First-principles data

compound & symmetry & system & functional & remark & result \\
\hline
amorphous indium gallium zinc oxide with an atomic ratio of In:Ga:Zn = 3:2:1 & - & Zn atom (bonded to 4 O; 2.54 Å from the defect) at interstitial H (charge -1; as a hydroxyl; nearest metals Ga at 2.4 Å, Ga at 2.5 Å, Zn at 2.5 Å, In at 2.7 Å and In at 2.7 Å) & HSE06 on r²SCAN geometries & such values missed their lab check; a learned potential made the glass; it may ionize in a larger cell; metals trap two of the electrons, and in HSE06 such forms are almost never as stable as charge +1 & ⁶⁷Zn NQCC (C_Q) 24.8 MHz \\
initially bare 4H-SiC(11-20), after adsorbing 7.5 O per nm² & - & reaction H2O(g) → O(surface) + H2(g), 1.07 nm² cell & RPBE//r²SCAN+rVV10 & r2SCAN+rVV10 missed its lab check on metals; a rebuilt layer, which a real surface needn't reach & avg. reaction energy, zero to current coverage -1.50 eV \\
gaseous SeBr4 & - & name: selenium tetrabromide & binary-encounter-Bethe (BEB) theory on G0W0 levels//ωB97X-D3(BJ) & not checked against measurements & electron-impact TICS at 10 eV 0.0877 Å²; electron-impact TICS at 12 eV 1.78 Å²; electron-impact TICS at 15 eV 5.50 Å²; electron-impact TICS at 20 eV 11.1 Å²; electron-impact TICS at 30 eV 17.6 Å²; electron-impact TICS at 50 eV 21.7 Å² \\
Cu & Fm-3m & ordered alloy with Be on 1 of 16 Cu sites, neutral Cu15Be cell of symmetry Im-3m & r²SCAN & - & average lattice parameter a referred to the host unit cell 3.554 Å \\
H-free amorphous silicon oxycarbide with 9 at.% C (Si₄₂C₁₀O₆₄ model) & - & reaction Si-O + H2S → Si-SH + H-O of one molecule with one Si-O bond, for a single Si–O bond of 1.67 Å chosen as representative, the attacked Si having 3 O and 1 C nearest neighbours and the leaving O having 2 Si subtending 131°, molecule adjacent prior to reaction & r²SCAN+rVV10 & the glass is a bond-switching model & QTAIM charge of the attacked Si center 3.09 e; leaving O Bader charge -1.62 e; atoms-in-molecules (AIM) net charge of the molecule's sulfur 0.04 e; q_Bader(transferred H) 0.02 e \\
fivefold site of ScF₃(100) & - & ligand transfer F* + HI → I* + HF, which hands I to a top Sc atom (originally bonded to 5 F), 1.62 nm^2 surface supercell & HSE06-D3(BJ)//r²SCAN+rVV10 & r2SCAN+rVV10 missed its lab check on barriers; a barrierless path may exist; a higher saddle may lie on the way; a more strongly bound state lies off this path; the saddle covers only a later part of the step; the saddle may be that of another motion & overall barrier including desorption (largest rise from any state to a later one) 0.80 eV \\
defect complex of N_O and H near the interface of amorphous Al₂O₃ on amorphous InGaZnO₄ & - & in the amorphous InGaZnO₄, 0.6 Å away from interface 2 & r²SCAN & one site in one model; a metastable level in HSE06; the glass itself may hold the carrier; the passivant doesn't stay bonded at the defect; the same calculation in HSE06 missed its lab check & (+2/+1) charge transition level above the VBM of amorphous InGaZnO₄ 0.81 eV; (+1/0) charge transition level above the VBM of amorphous InGaZnO₄ 0.13 eV \\
monoclinic hafnium(IV) oxide & P2₁/c, monoclinic & W-Lu pair (W_Hf–Lu_Hf), most stable geometry for each charge state & HSE & not checked against measurements & relaxation volume of the defect with charge 0 0.3 Å³ \\
surface reaction (CH₃)₂NNH₂(ads) → N(CH₃)₂(ads) + NH₂(ads) on CO-covered Rh(111) (9.9 CO per nm²) & - & cell cross-section 1.01 nm^2 & harmonic transition-state theory on r²SCAN+rVV10//rev-vdW-DF2 & the same calculation in rev-vdW-DF2 missed its lab check on clean surfaces' barriers; the surface itself rearranges; the energy of spin polarization is rev-vdW-DF2's; the layer rearranges into a higher form than its reference, and a lower one may exist; the saddle is mainly another motion than the bond's breaking; the slab's lower magnetic state isn't used; may be too fast, as any rise to the separated fragments isn't counted & log10 k_fwd (s⁻¹) at 200 °C -4.5; log10 k_fwd (s⁻¹) at 300 °C -1.2; log10 k_fwd (s⁻¹) at 400 °C 1.1 \\
hafnium zirconate & Pc, monoclinic & Ta-Mg pair (Ta_Hf–Mg_Hf), ferroelectric orthorhombic phase with alternating (001) planes of Hf and Zr, q = -1 & r²SCAN & such values missed their lab check & defect-induced change in the 1s binding energy of one oxygen atom 0.9 Å from the center of the defect (initial-state model, relative to the perfect crystal) 0.26 eV; defect-induced change in the 1s binding energy of one oxygen atom 2.1 Å from the center of the defect (initial-state model, relative to the perfect crystal) -0.52 eV; defect-induced change in the 1s binding energy of one oxygen atom 2.4 Å from the center of the defect (initial-state model, relative to the perfect crystal) -0.58 eV; defect-induced change in the 1s binding energy of one oxygen atom 2.5 Å from the center of the defect (initial-state model, relative to the perfect crystal) 0.18 eV; defect-induced change in the 1s binding energy of one oxygen atom 2.6 Å from the center of the defect (initial-state model, relative to the perfect crystal) 0.19 eV; defect-induced change in the 1s binding energy of one oxygen atom 2.7 Å from the center of the defect (initial-state model, relative to the perfect crystal) -0.03 eV \\
elementary step Al(CH₃)₂* + * → Al(CH₃)* + CH₃* on Pt(111) & - & - & harmonic transition-state theory on r²SCAN+rVV10//rev-vdW-DF2 & the same calculation in rev-vdW-DF2 missed its lab check on barriers; no saddle, as the path falls straight to the products; a reactant or product has no intact minimum & log10 of the reverse rate constant in s⁻¹ at 300 °C, per site at unit coverages 8.1 \\
α-quartz SiO₂(101̄0) with 7.6 vicinal OH/nm² & - & Cl atom (bonded to Al) of intact adsorbed AlCl3, areal coverage of 0.76 per square nanometer & r²SCAN ΔSCF on r²SCAN+rVV10 geometries & its lab check passed, but had no case like this & binding energy Eb of the chlorine 2p3/2 level with respect to the vacuum level of the surface without adsorbates (calibrated to one measured line) 204.76 eV \\
diamond cubic Si & Fd-3m & Pt on Si's site next to Te on Si's site, charge +1, spin 1/2, about Cs symmetry, nucleus: Si with 4 Si at 2.35 to 2.37 Å, 5.97 Å from the atom with the most spin, mean of 2 alike & HSE & the isotropic part lacks core polarization & smallest-magnitude principal value of the ²⁹Si hyperfine tensor -14.7 MHz; ²⁹Si hyperfine parameter A2 (principal values ordered by magnitude) -15.1 MHz; ²⁹Si principal hyperfine coupling constant of largest magnitude -23.1 MHz \\
wurtzite gallium mononitride & P6₃mc, hexagonal & Li-B pair (Li_Ga–B_Ga), charge -1, C1 symmetry, local vibrational mode: the 7th highest of 9, in a phonon gap & r²SCAN & - & KE(defect Li)/KE(mode) 0.26; normalized kinetic energy distribution (KED) weight in the mode for a neighboring N atom 1.97 Å away from the defect's Li 0.21; normalized kinetic energy distribution (KED) weight in the mode for a neighboring N atom 1.96 Å away from the defect's Li 0.16; fraction of the mode's kinetic energy on a nearby Ga atom 0.07; inclination to the c axis of the motion of the lithium atom in the defect 80 deg \\
bare W(110) surface & - & O atom (bonded to O) of intact adsorbed O2, areal coverage of 0.88 per square nanometer & RPBE ΔSCF on r²SCAN+rVV10 geometries & not checked against measurements; at best metastable, as a reacted form is lower & XPS chemical shift of O 1s vs. O bonded to 2 H in H₂O(g) (adsorbate-free surface work function added) -4.89 eV \\
amorphous In₂O₃ & - & In atom (with a share of the trapped electrons; neighbours O at 2.16, 2.22, 2.27 and 2.33 Å; nearest metal In at 2.83 Å; 3.34 Å from the defect) at interstitial H (charge -1; as a hydroxyl; nearest metals In at 2.5 Å, In at 2.6 Å, In at 2.8 Å, In at 2.8 Å and In at 3.0 Å) & LAK on r²SCAN geometries & such values missed their lab check, which had only other elements; a learned potential made the glass; it may ionize in a larger cell; metals trap two of the electrons, and in HSE06 such forms are almost never as stable as charge +1; includes a lasting rearrangement of the glass & C_Q (e²qQ/h) of ¹¹⁵In -229 MHz; asymmetry parameter of the nuclear quadrupole interaction 0.29 \\